First-principles data

CaOs2Si2 (space group I4/mmm)
functional: DFT (r2SCAN)
volume: 17.0 Å³/atom